Computed values

## H in W containing 8 ppm of vacancies at 475 °C
PBE with harmonic solubility and trapping results
log10 of the effective Sieverts' constant in mol m⁻³ Pa^−0.5: -2.96

## ZrO2: monoclinic ZrO2 with 2 Al and 1 O added, and 2 Zr removed, in charge state −1, structure b21fac
PBEsol results
energy relative to the starting structure: -0.51 eV

## monoclinic NiLuF7 (P21, monoclinic), nonmagnetic calculation
r2SCAN+U results
average volume per atom: 12.2 Å³/atom

## tetragonal AlBe2CuTe4 (P-42m, tetragonal)
r2SCAN+rVV10 results
average volume per atom: 24.7 Å³/atom